{"compound": "ZrTiN", "space_group": "Pmn21", "method": "DFT (PBE)", "a [Å]": 3.176, "b [Å]": 5.202, "c [Å]": 5.201, "density [g/cm3]": 5.916, "mean nearest-neighbour distance [Å]": 2.152, "shortest interatomic contact [Å]": 2.100}